Calculated properties

When Ti<sub>6</sub>CN<sub>5</sub> [P-6m2, hexagonal] is calculated with PBEsol, the lowest optical phonon frequency at Γ (imaginary shown as negative) is 53.57 cm^-1.
We ran PET-OMAD-S (machine-learned potential) on CaRhSi<sub>3</sub> [I4mm, tetragonal] and found that its lowest optical phonon frequency at Γ (imaginary shown as negative) is 139.8 cm^-1.
We ran PET-MAD-S 1.6 (machine-learned potential) on ordered Mg<sub>0.25</sub>Cd<sub>0.75</sub>Se<sub>0.25</sub>Te<sub>0.75</sub> [R3m, rhombohedral] and found that its lowest optical phonon frequency at Γ (imaginary shown as negative) is 23.16 cm^-1.
We ran PET-MAD-S 1.6 (machine-learned potential) on CsKAuAs [Ama2, orthorhombic] (at the lattice parameters of RbKAuAs) and found that its lowest optical phonon frequency at Γ (imaginary shown as negative) is 47.80 cm^-1.